First-principles data

According to r²SCAN, Zr2MoAu in Fm-3m (+3% biaxial strain in the (001) plane) (remark: without LO-TO splitting) has a highest Γ-point phonon frequency of 204 cm^-1.
At the GGA-PBEsol level, Mo2Zr2CN in P2/m, #10 (remark: without LO-TO splitting) shows a highest Γ-point phonon frequency of 672 cm^-1.
At the rVV10 level, Bi3S3O2 in I4/mmm, #139 ((001) plane strained biaxially by +1.6%) (remark: without LO-TO splitting) shows a highest Γ-point phonon frequency of 484 cm^-1.
At the r²SCAN level, InBiSb2Te6 in Imm2, #44 (remark: without LO-TO splitting) shows a highest Γ-point phonon frequency of 137 cm^-1.
According to GGA-PBEsol, ordered In0.5Ga0.5As0.5Sb0.5 in I2_12_12_1, #24 (remark: without LO-TO splitting) has a highest Γ-point phonon frequency of 232 cm^-1.
At the HSE level, CrBa2SbO6 in Fm-3m, #225 ((111) plane strained biaxially by -0.75%) (remark: without LO-TO splitting) shows a highest Γ-point phonon frequency of 777 cm^-1.
At the GGA-PBEsol level, PbSi3 in C2/m (remark: without LO-TO splitting) shows a highest Γ-point phonon frequency of 496 cm^-1.
At the r²SCAN level, CuLuOTe in P4/nmm, #129 (remark: without LO-TO splitting) shows a highest Γ-point phonon frequency of 517 cm^-1.
According to PET-OMAD-S+D3(BJ) (machine-learned potential), MgRb2C2O6 in R-3m, #166 (remark: without LO-TO splitting) has a highest Γ-point phonon frequency of 1424 cm^-1.
At the HISS level, Ti3O in R-3c, #167 (cell parameters taken from Zr3O) (remark: without LO-TO splitting) shows a highest Γ-point phonon frequency of 276 cm^-1.
According to r²SCAN, Ag3Ni2Rh in P4/mmm, #123 (remark: without LO-TO splitting) has a highest Γ-point phonon frequency of 228 cm^-1.
According to PET-MAD-S 1.6 (machine-learned potential), ZnCuAgSiTe4 in I-4, #82 (remark: without LO-TO splitting) has a highest Γ-point phonon frequency of 334 cm^-1.
According to r²SCAN, RbCd4P2Bi in R-3m, #166 (remark: without LO-TO splitting) has a highest Γ-point phonon frequency of 263 cm^-1.
At the GGA-PBEsol level, CuAg2PS4 in I-4, #82 (remark: without LO-TO splitting) shows a highest Γ-point phonon frequency of 467 cm^-1.
At the HSE level, HgNa2SiS3Se in Cm, #8 (cell parameters taken from Ag2HgSiS3Se) (remark: doubtful: a control may not isolate what it is meant to, or may not be quite as described; without LO-TO splitting) shows a highest Γ-point phonon frequency of 548 cm^-1.
According to GGA-PBEsol, barium metavanadate in Pbam, #55 (cell parameters taken from BaNb2O6) (remark: without LO-TO splitting) has a highest Γ-point phonon frequency of 884 cm^-1.